## AgF (silver fluoride) (P63/mmc), (10-10) slab, film 13.2 angstroms in thickness
r2SCAN+SOC results
density of states within about 0.2 eV of the Fermi level: 0.088 states/eV per atom

## intermetallic TaW6, (10-10) surface slab, ~10 Å thick ({541} of the parent cubic lattice), outermost W replaced by Re
optB88-vdW results
density of states within about 0.2 eV of the Fermi level: 0.667 states/eV per atom

## CaFe2Si2 (calcium iron silicide) (I4/mmm), (101) slab, film 10.8 angstroms in thickness
r2SCAN results
density of states within about 0.2 eV of the Fermi level: 0.344 states/eV per atom
spin polarisation near the Fermi level: 27.95 %
largest spin moment on one atom: 2.270 μB

## intermetallic ScIrCoIn (F-43m), (110) slab, film 6.7 angstroms in thickness
vdW-DF results
density of states within about 0.2 eV of the Fermi level: 0.733 states/eV per atom

## Fe2O3 (iron oxide) (R-3c)
WC results
density of states within about 0.2 eV of the Fermi level: 0.771 states/eV per atom
spin polarisation near the Fermi level: -99.57 %
largest spin moment on one atom: 0.886 μB
experiment: Fe2O3 (α, R-3c): ordered moment = 4.9 μB (for Fe)

## NiCo2Se4 (C2/m), (010) surface, 5.3 Å film
PBEsol results
density of states within about 0.2 eV of the Fermi level: 0.668 states/eV per atom
spin polarisation near the Fermi level: -22.47 %
largest spin moment on one atom: 0.612 μB

## intermetallic YCu2Ga2 (P4/nmm)
r2SCAN+SOC results
density of states within about 0.2 eV of the Fermi level: 0.440 states/eV per atom

## Nb8Mn (I4/mmm), (100) surface, 4.8 Å film
PBEsol results
density of states within about 0.2 eV of the Fermi level: 1.192 states/eV per atom

## intermetallic Sr4RhAg, (010) surface slab, with a thickness of about 14 Å, orientation given in the ordered crystal's own axes
PBEsol results
density of states within about 0.2 eV of the Fermi level: 0.679 states/eV per atom

## NbTa2AsP2 (Amm2), (010) slab, film 19.9 angstroms in thickness
PBEsol results
density of states within about 0.2 eV of the Fermi level: 0.316 states/eV per atom

## intermetallic Cr4Fe5 (I4/mmm), (110) slab, film 11.8 angstroms in thickness
mBEEF results
density of states within about 0.2 eV of the Fermi level: 0.716 states/eV per atom
spin polarisation near the Fermi level: -6.27 %
largest spin moment on one atom: 2.968 μB

## Cs3PtO4 (cesium platinum oxide) (I4/mmm), (100) slab, film 6.7 angstroms in thickness
r2SCAN results
density of states within about 0.2 eV of the Fermi level: 1.375 states/eV per atom

## Ta4NbC5 (tantalum niobium carbide), (001) surface slab, approximately 9 Å thick
HISS results
remark: doubtful
density of states within about 0.2 eV of the Fermi level: 0.190 states/eV per atom

## Ru2PtNi (R3m), (11-20) surface, 4.0 Å film
PBEsol results
density of states within about 0.2 eV of the Fermi level: 1.573 states/eV per atom

## Y2Pt6P (yttrium platinum phosphide) (R-3m), (0001) slab, film 5.7 angstroms in thickness
N12 results
remark: doubtful
density of states within about 0.2 eV of the Fermi level: 0.334 states/eV per atom

## Ti2CAs (R-3m), (11-20) slab, film 4.8 angstroms in thickness
HSE06 results
density of states within about 0.2 eV of the Fermi level: 0.339 states/eV per atom

## intermetallic La3Pt3Ni (Imm2)
HSE12s results
density of states within about 0.2 eV of the Fermi level: 0.585 states/eV per atom

## Ga2InN2As (Imm2)
HSE06 results
density of states within about 0.2 eV of the Fermi level: 0.076 states/eV per atom

## SrAu3Si2 (strontium gold silicide) (C2/m), (100) slab, film 7.3 angstroms in thickness
HSE06 results
density of states within about 0.2 eV of the Fermi level: 0.309 states/eV per atom

## intermetallic HfIn2, (001) surface slab, around 13 angstroms thick, outermost indium swapped out for aluminum
PBEsol results
density of states within about 0.2 eV of the Fermi level: 0.418 states/eV per atom

## Ca2Zn3Ge (Pmc21), (110) surface, 3.8 Å film
HSE06 results
density of states within about 0.2 eV of the Fermi level: 0.733 states/eV per atom

## Mg3PtPd (Cmcm), (110) surface, 8.8 Å film
optPBE-vdW results
density of states within about 0.2 eV of the Fermi level: 0.337 states/eV per atom

## intermetallic NiAu4 (I4/m), (110) slab, film 4.5 angstroms in thickness
mBEEF results
remark: doubtful: the average over energy may be far from the value at the Fermi level itself, and can even change the other way
density of states within about 0.2 eV of the Fermi level: 0.670 states/eV per atom

## MgHfSb (magnesium hafnium antimonide) (P4/nmm), (001) slab, film 22.0 angstroms in thickness
HSE06 results
density of states within about 0.2 eV of the Fermi level: 0.235 states/eV per atom